According to PBE, Pd3Au5 (P4mm) has an E_f of -0.06 eV per atom.